4H-SiC, Nb-on-C substitution (NbC), 4H structure, niobium relaxes away from the quasi-cubic carbon site, net charge +1, 1 × 10^20 defects/cm^3, ignoring scattering by free carriers
functional: PBEsol (partly with r2SCAN force constants) + T-matrix and Boltzmann transport
remark: the same calculation in r2SCAN missed its lab check on dopants that give free carriers; the defect's scattering is probably a little low; from a small supercell, whose images affect the defect strongly
mode-averaged phonon-defect scattering rate at 2 THz with only the interatomic force constants (IFCs) perturbed: 0.38 ns⁻¹
mode-averaged phonon-defect scattering rate at 3 THz with only the interatomic force constants (IFCs) perturbed: 2.0 ns⁻¹
mode-averaged phonon-defect scattering rate at 4 THz with only the interatomic force constants (IFCs) perturbed: 8.0 ns⁻¹
mode-averaged phonon-defect scattering rate at 6 THz with only the interatomic force constants (IFCs) perturbed: 130 ns⁻¹
mode-averaged phonon-defect scattering rate at 8 THz with only the interatomic force constants (IFCs) perturbed: 180 ns⁻¹
mode-averaged phonon-defect scattering rate at 12 THz with only the interatomic force constants (IFCs) perturbed: 210 ns⁻¹